DFT results

Formula & Space group & Functional & Volume [Å³/atom] \\
\hline
Bi2Hf46O94(O2) & Imm2, orthorhombic & r2SCAN & 11.3 \\
CsIr2Al9 & I41/amd, tetragonal & r2SCAN & 17.7 \\
Ir4BeB3 & I4/mcm, tetragonal & PBEsol & 10.5 \\
WPt3 & C2/m, monoclinic & r2SCAN & 15.2 \\
PbSiO4 & I41/amd, tetragonal & r²SCAN+rVV10 & 11.5 \\
GdTi4C2O4 & Cmcm, orthorhombic & r2SCAN & 10.7 \\
Li2Ca5(CO3)6·2H2O & Pc, monoclinic & HSE06+D3 & 11.0 \\
TaNi2Ru & P4/mmm & r2SCAN & 12.9 \\
Mg3Hg2Se5 & I-4m2, tetragonal & r²SCAN+rVV10 & 27.2 \\
La2RuCu2 & Cmcm, orthorhombic & r2SCAN & 21.9 \\
Bi4In2S9 & P-3c1, trigonal & r²SCAN+rVV10 & 25.5 \\
silicon mononitride (SiN) & Cmc21, orthorhombic & r2SCAN & 12.6 \\